DFT results

Zr4CN3 (space group C2/m); PBEsol; average volume per atom: 12.1 Å^3/atom
2H-gallium antimonide; PBEsol; average volume per atom: 28.5 Å^3/atom